DFT results

Crystal  Space group  Method  Result
Sr6CaY2Cu6Ga3O21  Cc  r2SCAN  Ga 4p orbital occupancy per atom 0.8; occupied Ga 4p band centre relative to EF -3.42 eV; O 2p orbital occupancy per atom 5.1; occupied O 2p band centre relative to EF -2.79 eV
C24H26N4  P-1, #2  r²SCAN+rVV10  C 2p orbital occupancy per atom 2.9; VBM-referenced center of mass of the occupied C 2p partial DOS -5.08 eV; H 1s orbital occupancy per atom 0.7; VBM-referenced center of mass of the occupied H 1s partial DOS -6.00 eV; N 2p orbital occupancy per atom 3.3; VBM-referenced center of mass of the occupied N 2p partial DOS -4.08 eV
AgTeSe2  P4/mmm, #123  r²SCAN+rVV10  Se 4p orbital occupancy per atom 4.5; occupied Se 4p band centre relative to EF -3.38 eV
PuCuIn5  P4/mmm, #123  r2SCAN  Pu 6d orbital occupancy per atom 2.7; occupied Pu 6d band centre relative to EF -3.11 eV; Pu 5f orbital occupancy per atom 5.6; occupied Pu 5f band centre relative to EF -0.89 eV; Cu 3d orbital occupancy per atom 9.7; occupied Cu 3d band centre relative to EF -3.64 eV